| formula | symmetry | case | functional | net moment [μB/atom] | measured |
|---|---|---|---|---|---|
| AlNi₂Pd | P4/mmm, no. 123 | uniaxially strained by -1% along [001] | HISS | 0.52 | - |
| C38-type AlGeMn | - | uniaxially strained by +2% along [001] | AM05 | 0.73 | unstrained AlGeMn (Cu2Sb type, P4/nmm): saturation moment per atom = 0.567 μB (spontaneous moment) |